DFT results

compound, case, method, remark, "vacuum level shift relative to the unmodified surface, referenced to the electrostatic potential deep in the slab [eV]"
"initially bare Ge(100), with buckled dimers (p(2×2)), after adsorbing 9.4 F per nm²", 1.28 nm² cell, rev-vdW-DF2//r²SCAN+rVV10, "a rebuilt layer, which a real surface needn't reach; r2SCAN+rVV10 missed its lab check on level shifts", 2.38
"Si(110):H with one H on every top-layer Si atom, after uptake of 2.4 HCl per nm²", 1.25 nm² cell, HSE06//r²SCAN+rVV10, "a rebuilt layer, which a real surface needn't reach; r2SCAN+rVV10 missed its lab check on level shifts", 0.35